Simulation summary

The reaction O-H* + PH2(tBu) → O-PH(tBu)* + H2 (PH2(tBu) = (tert-butyl)phosphine) on amorphous SiO2 with 4.1 OH per nm² (1.45 nm² cell, gas at 10 Pa) was studied in transition-state theory on rev-vdW-DF2//r2SCAN+rVV10 (remark: this method missed its lab check on sticking probabilities; one patch of a glass that a learned potential made; the slab has a lower form; with estimated vibrations), where its Arrhenius activation energy of the reaction from the adsorbed state at 250 °C equals 2.59 eV, its log10 of the rate constant from the adsorbed state in s⁻¹ at 250 °C equals -13.8, its log10 of the back-reaction rate constant in s⁻¹ at 250 °C equals -8.6 and its log10 of the reaction probability per surface collision at 250 °C equals -23.8.